DFT results

## ordered Rb$_{0.5}$Li$_{0.5}$Br in Immm, at 1.5 GPa
r2SCAN results
lowest zone-center optical phonon frequency (negative if imaginary): 37.93 cm^-1
direction-averaged optical dielectric constant: 2.705
long-wavelength refractive index n$_{∞}$ averaged over polarisation directions: 1.645

## LaLuV$_{2}$O$_{8}$ in I$\bar{4}$m2
HISS results
calculated min. direct gap: 5.432 eV
G$_{Hill}$: 47.85 GPa
VRH Young's modulus: 128.2 GPa
c$_{11}$: 234.5 GPa
c$_{12}$: 43.59 GPa
c$_{13}$: 86.68 GPa